Ca4Ag2InGa in R-3m, Hg substituting for Ga, 1 in 4 | r2SCAN+SOC (remark: doubtful: it includes the strain energy of another functional's geometry) | substitution energy E_sub -0.4 eV
β-sodium gallate, (0 1 0) slab, 7.2 Å thick | PBEsol+D3 | EA 3.2 eV
FePt2 in I41/amd, (0 0 1) slab, 5.7 Å thick | HISS (remark: doubtful) | spin polarization near the Fermi level -43.74 %
Pb2Sn2S3Se in R-3m, (10-10) slab, 3.6 Å thick | HSE | E_vac − E_VBM 4.7 eV
ScSb3Se6 in Cm, V_Sb (q = 0) (site 1 of 3), simulation box of 30 atoms | r2SCAN+D3(BJ) | average displacement of first-nearest-neighbor atoms away from the defect site 0.037 angstrom | maximum host-atom displacement Δr_max 0.194 angstrom
Sc8Si3Te4Se in R-3m | optB88-vdW | D(E) averaged from about 0.4 eV below to about 0.4 eV above E_F 0.368 states/eV per atom
CsIBrF in I4/mmm | r2SCAN+rVV10 (remark: doubtful) | hole conductivity effective mass (directional harmonic mean) 1.606 m0
ThCl4 in I41/a, (100) surface, 9.7 Å film | r2SCAN+D4 | surface formation energy 0.2 J/m^2
PdAuIn2 in Fm-3m, (1 1 0) slab, 11.7 Å thick | HSE (remark: doubtful: it includes the strain energy of another functional's geometry) | surface formation energy 0.6 J/m^2
Y3Au4Ga2 in C2/m, (0 0 1) slab, 7.7 Å thick | PET-MAD-S 1.6 (machine-learned potential) | surface formation energy 1.1 J/m^2
IrRh3 in Pm-3m, Co substituting for Rh, 1 in 24 | r²SCAN | substitution energy E_sub 0.1 eV
Ca2Pt3CuAs4 in P-4m2, V_As (q = 0) (site 1 of 3), 30-atom supercell, referenced to the pure elements | OFR2 (remark: doubtful: it includes the strain energy of another functional's geometry) | formation energy 0.9 eV
Cs2CdS2 in Ibam, Cu_Cd, site fraction 1/6 | HSE | substitution energy E_sub 1.6 eV
MnFe in P-6m2, Mo_Fe, site fraction 1/18 | AM05 (remark: doubtful: it includes the strain energy of another functional's geometry) | substitution energy E_sub 0.9 eV
majindeite (Mg2Mo3O8), Mn_Mg (4-fold site), site fraction 1/4 | r2SCAN+rVV10 (remark: doubtful: it includes the strain energy of another functional's geometry) | substitution energy E_sub 1.3 eV
MgZn3S4 in P-43m, As_S, site fraction 1/16 | r²SCAN | substitution energy E_sub 2.9 eV